Computed values

According to ωB97X-D3(BJ), gaseous CHFI (name: fluoroiodomethyl radical) has a Hirshfeld spin population on the F atom of 0.12 and a Hirshfeld spin population on the I atom of 0.15.
At the ωB97X-D3(BJ) level, gaseous SiHFCl2⁻ (doublet, anion of: dichlorofluorosilane) shows a Hirshfeld spin population on the F atom of 0.03 and a Hirshfeld spin population on each Cl atom of 0.17.
According to ωB97X-D3(BJ), gaseous SiOF(OH)⁻ (doublet, anion of: fluoro(hydroxo)oxosilicon) has a Hirshfeld spin population on the F atom of 0.07 and a Hirshfeld spin population on the hydroxo ligand of 0.09.
According to ωB97X-D3(BJ), gaseous SiOFBr⁺ (doublet, cation of: bromofluorooxosilicon) has a Hirshfeld spin population on the F atom of 0.01 and a Hirshfeld spin population on the Br atom of 0.04.